Calculations on diffusion of interstitial chlorine in RuO$_{2}$ (P4$_{2}$/mnm) (resting state: Cl_O + kicked-out O, values at the highest TS for 3D diffusion, Cl coordination: 6 O + 3 Ru, off-lattice host O) with DFT (r2SCAN) (remark: run without spin, though r2SCAN would give the crystal moments; rough, from a coarse k-mesh) yield a relaxation volume of 9.7 Å³. With DFT (r2SCAN), we obtain for an interstitial oxygen atom (O$_{i}$) in Pt$_{2}$Al$_{3}$ (P$\bar{3}$m1) (with one Pt atom displaced off-site) a relaxation volume (180-site supercell) of 1.5 Å³, a distance from the defect atom to the nearest Al atom of 1.86 Å and a Bader charge of the O defect atom of -1.83 e. With DFT (r2SCAN), we obtain for a gallium–fluorine defect pair (Ga$_{In}$–F$_{i}$) in bixbyite In$_{2}$O$_{3}$ (Ia$\bar{3}$) (lowest-energy configuration for each charge state) (remark: not checked against measurements) a relaxation volume (charge -1, Fermi level at the valence band top) of -2.1 Å³, a relaxation volume (charge -1, Fermi level at the conduction band bottom) of -7.5 Å³, a slope of the formation energy with tensile biaxial strain in the (001) plane (charge -1, Fermi level at the valence band top, minimum over orientations) of 17 meV/%, a slope of the formation energy with tensile biaxial strain in the (001) plane (charge -1, Fermi level at the valence band top, maximum over orientations) of 29 meV/%, a slope of the formation energy with tensile strain under uniaxial stress along [110] (charge -1, Fermi level at the valence band top, minimum over orientations) of -27 meV/% and a slope of the formation energy with tensile strain under uniaxial stress along [110] (charge -1, Fermi level at the valence band top, maximum over orientations) of 38 meV/%. Calculations on a lithium–lithium defect pair (Li$_{Zn}$–Li$_{i}$) in B4 ZnO (lowest-energy configuration for each charge state) with DFT (r2SCAN) (remark: not checked against measurements) yield a relaxation volume (charge 0) of 2.2 Å³, a slope of the formation energy with tensile biaxial strain in the (001) plane (charge 0) of -23 meV/%, a slope of the formation energy with tensile strain under uniaxial stress along [100] (charge 0, minimum over orientations) of -11 meV/% and a slope of the formation energy with tensile strain under uniaxial stress along [100] (charge 0, maximum over orientations) of 5 meV/%. With DFT (r2SCAN), we obtain for C bound to the Mo vacancy in MoP (P$\bar{6}$m2) (C coordination: 3 P + 1 Mo) (remark: rough, from a coarse k-mesh) a relaxation volume of -0.3 Å³. Calculations on a calcium–oxygen defect pair (CaAl–ON) in wurtzite AlN (lowest-energy configuration for each charge state) with DD-r2SCAN (remark: not checked against measurements) yield a relaxation volume (charge +1, Fermi level at the valence band top) of 10.3 Å³, a relaxation volume (charge +1, Fermi level at the conduction band bottom) of 17.3 Å³, a slope of the formation energy with tensile biaxial strain in the (001) plane (charge +1, Fermi level at the valence band top) of -159 meV/%, a slope of the formation energy with tensile strain under uniaxial stress along [100] (charge +1, Fermi level at the valence band top, minimum over orientations) of -71 meV/% and a slope of the formation energy with tensile strain under uniaxial stress along [100] (charge +1, Fermi level at the valence band top, maximum over orientations) of -32 meV/%. Calculations on Au on Ge's site in diamond-cubic Ge (Fd-3m) (in its lowest form at each charge) with DD-r2SCAN (remark: the spin is unsure) yield a relaxation volume (charge -1, Fermi level at the valence band top) of 4.1 Å³, a relaxation volume (charge -1, Fermi level at the conduction band bottom) of -3.7 Å³, a slope of the formation energy with tensile biaxial strain in the (001) plane (charge -1, Fermi level at the valence band top, minimum over orientations) of -161 meV/%, a slope of the formation energy with tensile biaxial strain in the (001) plane (charge -1, Fermi level at the valence band top, maximum over orientations) of 44 meV/%, a slope of the formation energy with tensile strain under uniaxial stress along [110] (charge -1, Fermi level at the valence band top, minimum over orientations) of -79 meV/% and a slope of the formation energy with tensile strain under uniaxial stress along [110] (charge -1, Fermi level at the valence band top, maximum over orientations) of 21 meV/%. With DFT (r2SCAN), we obtain for interstitial O next to a vacancy of Sc in Al3Sc (Pm-3m) a relaxation volume (216-site supercell) of 3.2 Å³, a distance from the defect atom to the nearest Al atom of 1.79 Å, a distance from the O defect atom to the center of the vacant site of 1.84 Å and a Bader charge of the O defect atom of -1.86 e. Calculations on an interstitial hydrogen atom (H$_{i}$) in CoSi$_{2}$ (Fm$\bar{3}$m) (additional low-energy H_i geometry, neighbours Si ×2 and Co ×2, nearest pristine-lattice Si site at 1.33 Å) with DFT (r2SCAN) (remark: rough, from a coarse k-mesh) yield a relaxation volume of 3.5 Å³. With DFT (r2SCAN), we obtain for Nb on Zr's site next to Sr on Zr's site in monoclinic ZrO2 (P21/c) (in its lowest form at each charge) (remark: not checked against measurements) a relaxation volume (charge -1, Fermi level at the valence band top) of 9.5 Å³, a relaxation volume (charge -1, Fermi level at the conduction band bottom) of 9.4 Å³, a slope of the formation energy with tensile biaxial strain in the (001) plane (charge -1, Fermi level at the valence band top) of -177 meV/% and a slope of the formation energy with tensile strain under uniaxial stress along [100] (charge -1, Fermi level at the valence band top) of -83 meV/%. With hybrid DFT (HSE06), we obtain for a lanthanum–oxygen defect pair (La$_{Al}$–O$_{i}$) in corundum (Al$_{2}$O$_{3}$) (lowest-energy configuration for each charge state) (remark: not checked against measurements) a relaxation volume (charge -2, Fermi level at the valence band top) of 28.7 Å³, a relaxation volume (charge -2, Fermi level at the conduction band bottom) of 12.3 Å³, a slope of the formation energy with tensile biaxial strain in the (001) plane (charge -2, Fermi level at the valence band top) of -1093 meV/%, a slope of the formation energy with tensile strain under uniaxial stress along [100] (charge -2, Fermi level at the valence band top, minimum over orientations) of -408 meV/% and a slope of the formation energy with tensile strain under uniaxial stress along [100] (charge -2, Fermi level at the valence band top, maximum over orientations) of -362 meV/%. With hybrid DFT (HSE06), we obtain for S on As's site next to a vacancy of In in CuAu-I ordered InGaAs2 (P-4m2) (an ordered alloy, in its lowest form at each charge) (remark: not checked against measurements) a relaxation volume (charge -1, Fermi level at the valence band top) of -27.8 Å³, a relaxation volume (charge -1, Fermi level at the conduction band bottom) of -44.5 Å³, a slope of the formation energy with tensile biaxial strain in the (001) plane (charge -1, Fermi level at the valence band top) of 226 meV/%, a slope of the formation energy with tensile strain under uniaxial stress along [100] of the tetragonal cell (charge -1, Fermi level at the valence band top, minimum over orientations) of 65 meV/% and a slope of the formation energy with tensile strain under uniaxial stress along [100] of the tetragonal cell (charge -1, Fermi level at the valence band top, maximum over orientations) of 156 meV/%. With DFT (r2SCAN), we obtain for a sulfur–sulfur defect pair (SO–SO) in α-quartz SiO$_{2}$ (P3$_{2}$21) (lowest-energy configuration for each charge state) (remark: not checked against measurements) a relaxation volume (charge 0) of 38.7 Å³, a slope of the formation energy with tensile biaxial strain in the (001) plane (charge 0) of -160 meV/%, a slope of the formation energy with tensile strain under uniaxial stress along [100] (charge 0, minimum over orientations) of -87 meV/% and a slope of the formation energy with tensile strain under uniaxial stress along [100] (charge 0, maximum over orientations) of -39 meV/%. Calculations on a lithium–silicon defect pair (LiGa–SiGa) in monoclinic Ga$_{2}$O$_{3}$ (lowest-energy configuration for each charge state) with DD-r2SCAN (remark: not checked against measurements) yield a relaxation volume (charge 0) of -2.7 Å³. With DFT (r2SCAN), we obtain for a silicon–vacancy defect pair (SiAl–VAs) in zinc-blende AlAs (F$\bar{4}$3m) (lowest-energy configuration for each charge state) (remark: not checked against measurements) a relaxation volume (charge -1, Fermi level at the valence band top) of -27.0 Å³, a relaxation volume (charge -1, Fermi level at the conduction band bottom) of -23.8 Å³, a slope of the formation energy with tensile biaxial strain in the (001) plane (charge -1, Fermi level at the valence band top, minimum over orientations) of 128 meV/%, a slope of the formation energy with tensile biaxial strain in the (001) plane (charge -1, Fermi level at the valence band top, maximum over orientations) of 146 meV/%, a slope of the formation energy with tensile strain under uniaxial stress along [110] (charge -1, Fermi level at the valence band top, minimum over orientations) of -11 meV/% and a slope of the formation energy with tensile strain under uniaxial stress along [110] (charge -1, Fermi level at the valence band top, maximum over orientations) of 137 meV/%. With DFT-PBEsol, we obtain for an interstitial hafnium atom (Hf$_{i}$) in anatase (TiO$_{2}$) (in the lowest-energy configuration along its migration path) (remark: not checked against measurements) a relaxation volume (charge +4, Fermi level at the valence band top) of 25.4 Å³ and a relaxation volume (charge +4, Fermi level at the conduction band bottom) of 20.5 Å³.